First-principles data

According to PET-MAD-S 1.6 (machine-learned potential), Mg<sub>5</sub>S<sub>4</sub>Te [No. 160] has a lowest zone-centre optic mode frequency (negative when imaginary) of 39.57 cm⁻¹.
According to r²SCAN+D3(BJ), GeSe<sub>6</sub>Sn<sub>2</sub> [No. 162] (biaxially strained by +2.4% in the (0001) plane, cell otherwise fixed) has a lowest zone-centre optic mode frequency (negative when imaginary) of 56.84 cm⁻¹.
According to MACE-MPA-0 (machine-learned potential), Hf<sub>2</sub>NiPtSn<sub>2</sub> [No. 160] has a lowest zone-centre optic mode frequency (negative when imaginary) of 82.31 cm⁻¹.
According to PBE, rock-salt zinc(II) oxide [No. 225] (biaxially strained by -3% in the (110) plane, cell otherwise fixed) has a lowest zone-centre optic mode frequency (negative when imaginary) of 247.2 cm⁻¹ and a direction-averaged optical dielectric constant of 5.242. In the lab, unstrained ZnO (wurtzite, P63mc) shows an electronic permittivity of 3.75.
According to SevenNet-0 (machine-learned potential), LuO<sub>3</sub>Sc [No. 156] (at a pressure of 10 GPa) has a lowest zone-centre optic mode frequency (negative when imaginary) of 144.3 cm⁻¹.
According to PET-MAD-S 1.6 (machine-learned potential), CdHgSe<sub>2</sub> [No. 156] (-3% (11-20) biaxial strain) has a lowest zone-centre optic mode frequency (negative when imaginary) of 23.47 cm⁻¹.
According to vdW-DF, CdSSeZn [No. 156] has a lowest zone-centre optic mode frequency (negative when imaginary) of 30.73 cm⁻¹.
At the r²SCAN+rVV10 level, Ga2TeSe [P63mc] (+3% biaxial strain in the (0001) plane, other dimensions held) shows a lowest zone-centre optic mode frequency (negative when imaginary) of 15.05 cm⁻¹.
According to PBE+D3(BJ), Mo<sub>2</sub>S<sub>3</sub>Te [No. 156] has a lowest zone-centre optic mode frequency (negative when imaginary) of 34.69 cm⁻¹.
According to PBE, BiKO<sub>2</sub> [No. 166] has a lowest zone-centre optic mode frequency (negative when imaginary) of -67.11 cm⁻¹, a direction-averaged optical dielectric constant of 5.350 and a mean long-wavelength refractive index of 2.313.
According to MACE-MPA-0 (machine-learned potential), AgScSe<sub>2</sub> [No. 141] has a lowest zone-centre optic mode frequency (negative when imaginary) of -32.14 cm⁻¹.
According to GFN1-xTB (tight binding), Mo<sub>2</sub>S<sub>8</sub>TiW [No. 187] (remark: doubtful: it relaxed to a cell whose proportions differ from the given one's by over 8%) has a lowest zone-centre optic mode frequency (negative when imaginary) of 12.79 cm⁻¹.
According to PET-OMat-S+D3(BJ) (machine-learned potential), Cl<sub>6</sub>CsPb<sub>2</sub>Rb [No. 123] has a lowest zone-centre optic mode frequency (negative when imaginary) of -29.85 cm⁻¹.
According to LDA, GaInSb<sub>2</sub> [No. 156] has a lowest zone-centre optic mode frequency (negative when imaginary) of 31.13 cm⁻¹.
According to LDA, MoS<sub>4</sub>W [No. 187] (+1% (0001) biaxial strain) has a lowest zone-centre optic mode frequency (negative when imaginary) of 31.72 cm⁻¹.
At the SevenNet-l3i5+D3(BJ) (machine-learned potential) level, HfMg<sub>2</sub>O<sub>6</sub>Ti [No. 146] shows a lowest zone-centre optic mode frequency (negative when imaginary) of 160.8 cm⁻¹.
According to PBE, In2GaPSb2 [Imm2] (+1.8% shear strain between [100] and [001]) has a lowest zone-centre optic mode frequency (negative when imaginary) of 37.94 cm⁻¹.
According to MACE-MPA-0 (machine-learned potential), Ca2AlNbO6 [P4/mmm] has a lowest zone-centre optic mode frequency (negative when imaginary) of -72.21 cm⁻¹.
According to PET-OMat-S (machine-learned potential), AgIn<sub>4</sub>Ni<sub>6</sub>Pd [No. 25] has a lowest zone-centre optic mode frequency (negative when imaginary) of -34.19 cm⁻¹.
According to PET-OMat-S (machine-learned potential), CoNiAl2 [Cmmm] has a lowest zone-centre optic mode frequency (negative when imaginary) of 145.6 cm⁻¹.
At the PBEsol level, Lu2InGaO6 [P-6m2] shows a lowest zone-centre optic mode frequency (negative when imaginary) of -55.83 cm⁻¹.
According to PBEsol, a freestanding sheet of Bi<sub>2</sub>SeTe<sub>2</sub> (biaxially strained in plane by -2%) has a lowest zone-centre optic mode frequency (negative when imaginary) of 39.42 cm⁻¹.
According to SevenNet-0 (machine-learned potential), HfO<sub>10</sub>Y<sub>4</sub>Zr [No. 38] has a lowest zone-centre optic mode frequency (negative when imaginary) of 76.22 cm⁻¹.
According to r2SCAN, CsCl-type LiPd [No. 221] (biaxially strained by +2% in the (001) plane, cell otherwise fixed) has a lowest zone-centre optic mode frequency (negative when imaginary) of 355.6 cm⁻¹.